First-principles data

## interstitial H in amorphous In-W-O with an In/W atomic ratio of 14/1, sample #5, 156 atoms
HSE06 (relaxed in HSE06) results
remark: a learned potential made the glass; not checked against measurements; the RPA puts such levels lower in energy
Ec − E(+1/-1) between the ground-state sites of the two charge states (q = -1: hydride only): -1.21 eV
energy of the conduction band minimum relative to the (+1/-1) transition level, between each charge state's most favourable site: -0.80 eV